Computed values

r²SCAN gives a Ga atom (with a share of the trapped electrons; neighbours O at 1.86, 1.91 and 1.93 Å; nearest metal In at 2.80 Å; 1.83 Å from the defect) at an O vacancy holding one H (charge -1; as H on metal; the missing O was bonded to 1 In, 1 Ga and 1 Zn; nearest metals In at 1.7 Å, Ga at 1.8 Å, Zn at 2.1 Å, Zn at 2.8 Å and Ga at 3.1 Å) in amorphous InGaZnO4 cooled from the melt at 3 K/ps (remark: not checked against measurements; a learned potential made the glass; metals trap two of the electrons, and in HSE06 such forms are almost never as stable as charge +1; without the cell's charged background, about 0.2 eV higher per unit of positive charge; with the core hole its sign may differ) an initial-state Ga 1s binding energy relative to the average for gallium in the defect-free film of 0.31 eV and an initial-state Ga 1s core-level binding energy shift relative to the same atom in the defect-free structure of 0.11 eV.